DFT results

Formula; Case; Functional; Remark; ΔG‡ component at 25 °C from the electronic energy in vacuum [kJ/mol]; Continuum solvation term of the activation Gibbs energy ΔG‡ at 25 °C [kJ/mol]; Zero-point energy contribution to the Gibbs free energy of activation at 25 °C [kJ/mol]; Thermal enthalpy part of the Gibbs energy barrier at 25 °C [kJ/mol]; Entropy term (-TΔS) of the free energy barrier at 25 °C [kJ/mol]
aqueous Si-O scission with HCl as the etching species (Si(OSiH3)(OH)2-OSiH3 cluster for SiO2); associative reaction path, 1 M etchant as a preformed complex, 3 added explicit waters; ωB97M-V/SMD//B3LYP-D4; this method missed its lab check; -49.4; 73.0; 8.1; 1.7; 52.1